Calculated properties

Calculations on a surface Mo atom (bonded to H and 10 Mo, and to 2 C of the adsorbate; 0.1 Å above the adsorbate-free surface's top heavy atom) beside reacted GaEt3 (split into C4H10Ga (on Mo) and C2H5 (on Mo)) on bare Mo(110) slab (coverage 0.89 per nm²) with r²SCAN ΔSCF on r²SCAN+rVV10 geometries (remark: its lab check passed, but had no case like this; other products may be lower) yield an EB(Mo 3d5/2) (EF = 0, calibrated to one experimental line) of 227.86 eV, a Mo 3d5/2 BE shift from the substrate signal of -0.03 eV, an initial-state part of BE(Mo 3d5/2) − BE(substrate Mo 3d5/2) of 0.04 eV and a final-state (screening) contribution to the Mo 3d5/2 binding energy shift from the substrate line of -0.07 eV.